compound  symmetry  case  theory  remark  result
MnNi<sub>6</sub>Ga  P-6m2  -  GGA-PBEsol  -  energy of formation -0.17 eV per atom
CaRh3Ga2  P6/mmm  -  r2SCAN+SOC  -  density of states within about 0.4 eV of the Fermi level 0.548 states/eV per atom
scandium(III) selenide(010) slab  P2<sub>1</sub>/m  9.5 Å film  PET-OMat-S (machine-learned potential)  -  surface energy 0.62 J/m²
Y<sub>2</sub>In<sub>3</sub>Al<sub>3</sub>N<sub>8</sub>  P-4  -  DD-PBE0  -  computed widest gap near the Fermi level 2.337 eV; computed gap between filled and empty levels 2.337 eV
cubic indium(III) nitride  -  Au-on-In substitution (AuIn), 1 in 27  r2SCAN+rVV10  -  net spin moment of the cell 2 μB; largest spin moment on one atom 0.478 μB
Ta<sub>8</sub>Ir(110) slab  I4/mmm  6.8 Å film  HSE12s  -  computed band gap 0.00 eV
Ti<sub>8</sub>CO<sub>4</sub>  P-4m2  neutral Ti vacancy (VTi) (next to 4 O), 26-atom cell  PBEsol+DMFT  -  largest lasting moment of a d shell in the paramagnet 0.196 μB; largest instantaneous moment of a d shell 1.597 μB
Hg<sub>5</sub>SeTe<sub>4</sub>(100) slab  I-4  20.3 Å film  PET-OMAD-S (machine-learned potential)  -  surface energy 0.25 J/m²
HgZn<sub>2</sub>O<sub>3</sub>  Fdd2  Cd-on-Zn substitution (CdZn) (site 1 of 3), 1 in 8  HSE06 hybrid DFT  -  computed gap between filled and empty levels 0.834 eV
RuRh2Ga3  P4/mmm  -  GGA-PBEsol  -  elastic constant C33 346.2 GPa; elastic constant C44 93.90 GPa; Poisson's ratio (Hill average) 0.310; longitudinal speed of sound in a polycrystal 5.681 km/s; transverse speed of sound in a polycrystal 2.983 km/s; elastic Debye temperature 418.5 K
ScV<sub>2</sub>Ga<sub>4</sub>(101) slab  I4/mmm  4.0 Å film  HLE17  -  work function 5.15 eV
CaCu<sub>2</sub>As<sub>2</sub>(11-20) slab  P-3m1  6.0 Å film  GGA-PBEsol  -  density of states within about 0.2 eV of the Fermi level 0.761 states/eV per atom
CuAg<sub>3</sub>In<sub>4</sub>Te<sub>8</sub>  Cm  -  r2SCAN meta-GGA  -  energy of formation -0.32 eV per atom
FePt<sub>2</sub>Ni<sub>2</sub>(11-20) slab  R3m  8.0 Å film  GGA-PBEsol  -  work function 4.93 eV
Mo<sub>4</sub>Ni<sub>3</sub>  Cmmm  -  v2-sregTM  doubtful: the cells may be in different spin or electronic states, so their differences needn't come from the stated change  density of states within about 0.4 eV of the Fermi level 1.134 states/eV per atom
Ca<sub>2</sub>BiF  P4/nmm  -  SevenNet-0 (machine-learned potential)  -  lowest optical phonon at the zone centre (negative if imaginary) -56.59 cm⁻¹
YRh2Zn2  P4/mbm  -  GGA-PBEsol  -  bulk modulus 146 GPa
Zr<sub>2</sub>PtGe(010) slab  P2<sub>1</sub>/m  5.9 Å film  MS0  doubtful: it includes the strain energy of another functional's geometry  surface energy 1.95 J/m²
RbTl<sub>2</sub>F<sub>7</sub>(100) slab  Cmmm  13.8 Å film  GGA-PBEsol  -  ionization potential 8.63 eV
Fr2ScInCl6  Fm-3m  (110) surface, 11.6 Å film  GGA-PBEsol  -  ionization potential 5.51 eV
La<sub>4</sub>Ag<sub>3</sub>Sn  I4/mmm  Bi-on-Sn substitution (BiSn), 1 in 4  r2SCAN meta-GGA  -  substitution energy -0.19 eV
La2Ir4CuSi3  P-4m2  neutral Si vacancy (4-fold site), 30-atom cell, from the pure elements  r2SCAN meta-GGA  -  defect formation energy 2.26 eV
Cs2AuH5  I4mm  (100) surface, 9.3 Å film  HSEsol  -  electron affinity 1.23 eV
BaCrP<sub>2</sub>O<sub>7</sub>  P-1  neutral O vacancy (VO) (site 6 of 7), 44-atom cell  GGA-PBEsol  -  net spin moment of the cell 16 μB; largest spin moment on one atom 3.233 μB